Calculated properties

BH<sub>3</sub>* → BH<sub>2</sub>* + H* on Ru(10-15) precovered with 11.8 B/nm², 1.35 nm² cell
functional: optB88-vdW//rev-vdW-DF2
remark: the same calculation in rev-vdW-DF2 missed its lab check on clean surfaces' barriers
E<sub>TS</sub> − E<sub>IS</sub>, with the adsorbed reactant as initial state: 0.18 eV
activation energy of the reverse reaction from the separately adsorbed products: 0.36 eV
apparent activation energy relative to the gas-phase reactant: -2.31 eV
E<sub>TS</sub>(covered) − E<sub>TS</sub>(clean), both relative to the gas phase: 0.26 eV